r2SCAN meta-GGA predicts that monoclinic VMoAs₄ (#8) has a 44 component of the elastic stiffness tensor in Voigt notation of 114 GPa, a 55 component of the elastic stiffness tensor in Voigt notation of 98.3 GPa, a 66 component of the elastic stiffness tensor in Voigt notation of 89.6 GPa, a 15 component of the elastic stiffness tensor in Voigt notation of 5.4 GPa, a 25 component of the elastic stiffness tensor in Voigt notation of 6.4 GPa and a 35 component of the elastic stiffness tensor in Voigt notation of 1.0 GPa.

r2SCAN meta-GGA gives monoclinic BaPt₂In₂ (#15) a plasma energy of 3.69 eV, a root-mean-square Fermi velocity of 5.32 ×10⁵ m/s, a ρλ of 20.4 ×10⁻¹⁶ Ω m², a lowest Drude plasma frequency of 3.04 eV, a maximum plasma energy ħω_p of 4.39 eV and a resistivity scaling figure of merit ρλ for the best axis of 15.3 ×10⁻¹⁶ Ω m².